Calculated properties

compound & space group & functional & result & experiment \\
\hline
PSe$_2$ & #4 & r²SCAN+rVV10 & V/N 25.2 A^3/atom & - \\
BiFeO$_3$ & #9 & r²SCAN+rVV10 & ρ$_{calc}$ 7.52 g cm⁻³; cohesive energy 4.65 eV per atom & BiFeO3 (R3c): density 8.37 g/cm³ \\
NbO$_8$Ta$_2$ & #2 & r2SCAN & V$_{avg}$ (vs. Li, lower cutoff 0.05 V) 0.99 V; gravimetric Li capacity (0.05 V lower cut-off) 736 mAh/g; ΔV/V$_0$ after Li uptake to a lower cutoff of 0.05 V 68 % & - \\
CaFeIn$_3$O$_4$ & #12 & r2SCAN & ρ$_{calc}$ 6.49 g cm⁻³; decomposition energy (negative if stable) 82 meV atom⁻¹; cohesive energy 4.49 eV per atom; D(E$_F$) 0.14 per eV per atom & - \\
Ni$_2$O$_5$PdSn & #6 & r²SCAN+U+rVV10 & net spin moment 0.06 μB per atom & - \\
Ti2TcO6 & C2/m & HSE06 & calculated electronic band gap 2.54 eV & - \\
B$_4$C & #8 & diffusion Monte Carlo on cohesion (with LDA's fixed nodes, against r²SCAN) & DMC correction to the cohesive energy -0.09 eV per atom & - \\
Bi4OTe3IF3 & Cm & HSE06 & calculated smallest direct band-gap energy E$_g$,dir 1.07 eV; calculated SOC-corrected band gap 0.96 eV & - \\